DFT results

## amorphous SiO2 with 4.1×10¹⁴ OH/cm², MoF6 adsorbed on a full inhibitor layer of trimethoxy(propyl)silane (bound by Si(nPr)(OMe)3 + H* → SiC5H13O2* + CH4O; 2.8 per nm²), less one molecule per cell,, surface cell area 1.45 nm²
transition-state theory on rev-vdW-DF2//r2SCAN+rVV10 results
remark: not checked against measurements; one patch of a glass that a learned potential made; the slab has a lower form; with estimated vibrations
Arrhenius desorption activation energy of the intact molecule at 400 °C: 0.30 eV
log10 of the rate coefficient for molecular desorption in s⁻¹ at 250 °C: 12.4
log10 of the rate coefficient for molecular desorption in s⁻¹ at 400 °C: 13.1

## hydroxylated (-111) surface of monoclinic HfO2 with 2.3 terminal OH/nm² and 2.3 bridging OH/nm², band of the O-C stretch of CH3 bonded to O (mixed with the rock of CH3 bonded to O; the higher in wavenumber of 2 such; one mode per cell) at the reacting site after the step O-H* + Hf(OMe)4 → O-Hf(OMe)3* + MeOH, 1.3 nm² surface cell
PBEsol results
remark: not checked against measurements; the product may have lower forms
infrared intensity I⊥ (per cell, field perpendicular to the surface plane): 300 km/mol

## Pbcn-phase Hf0.5Zr0.5O2 with Ti substituting 6.25% of the cations, relaxed lattice parameters and positions (zero stress), one Hf15Zr15Ti2O64 SQS, no configurational averaging
r2SCAN results
remark: not checked against measurements
energy referenced to the polar Pca21 structure: 25.0 meV per formula unit

## a-InGaZnO4 (low density, 5.24 g/cc), Zn atom (neighbours O at 1.85, 1.86 and 1.90 Å; nearest metal Ga at 3.10 Å; 2.3 Å from the defect) at an O vacancy (charge +2; the missing O was bonded to 2 Ga and 1 Zn; nearest metals Zn at 2.3 Å, Ga at 2.5 Å, Ga at 2.7 Å, In at 3.3 Å and Ga at 3.8 Å)
LAK on r2SCAN geometries results
remark: such values missed their lab check; a learned potential made the glass; includes a lasting rearrangement of the glass
⁶⁷Zn NMR quadrupolar coupling parameter C_Q: 57.8 MHz
EFG asymmetry parameter η: 0.16

## amorphous 2:1:2 indium-gallium-zinc oxide, O atom (bonded to 1 Ga and 2 Zn; 3.55 Å from the defect) at an O vacancy (charge 0; the missing O was bonded to 1 In and 2 Ga; nearest metals Ga at 1.2 Å, In at 1.9 Å, Ga at 2.1 Å, Ga at 3.3 Å and Zn at 3.4 Å)
LAK on r2SCAN geometries results
remark: such values missed their lab check; a learned potential made the glass; it may ionize in a larger cell
¹⁷O quadrupolar coupling constant C_Q: 4.92 MHz

## Si in place of Hf at the 180° domain wall on (010) in polar orthorhombic (Pca21) Hf0.5Zr0.5O2, with the tetragonal pattern kept and the polar layers in register, cations ordered in planes that alternate along c, at -2% biaxial strain across the polar axis, charge 0, defect at (0, 0, 0) of the non-polar parent's cell, one defect per 53 Å² of wall
r2SCAN on r2SCAN+rVV10 geometries results
remark: not checked against measurements; the wall slides freely from some places
defect–domain-wall binding energy (positive = attractive): 0.845 eV

## amorphous 1:4:1 indium-gallium-zinc oxide, O atom (bonded to 1 In and 2 Ga; 2.79 Å from the defect) at an O vacancy (charge +2; the missing O was bonded to 1 In and 2 Ga; nearest metals In at 2.2 Å, Ga at 2.7 Å, Ga at 2.8 Å, In at 3.3 Å and Ga at 3.5 Å)
r2SCAN results
remark: such values missed their lab check; a learned potential made the glass; the sign means little, as η is near 1
¹⁷O quadrupolar coupling constant C_Q: -5.03 MHz
EFG asymmetry parameter η: 0.97

## TiCpCl2 adsorbed on Si/Ti-terminated C54-TiSi2(131) (axes a < b < c)
rev-vdW-DF2 results
net Bader charge of the adsorbate: -0.19 e
change in work function due to adsorption of one adsorbate per 1.11 nm²: -0.26 eV
wavenumber of the stiffest harmonic adsorbate mode: 3159 cm⁻¹